Computed values

compound & system & functional & remark & harmonic frequency [cm-1] \\
\hline
alpha-quartz SiO$_{2}$(10$\bar{1}$0) carrying 7.6 vicinal silanols per square nanometre & band of the Si-O stretch of O bonded to Hf and Si (mixed with the bend of OH bonded to Hf and Si; one mode per cell) at the reacting site after the step O-H* + HfCl4 → O-HfCl3* + HCl, A$_{cell}$ = 1.3 nm² & rev-vdW-DF2 & such values missed their lab check in r2SCAN+rVV10; the product may have lower forms & 1034 \\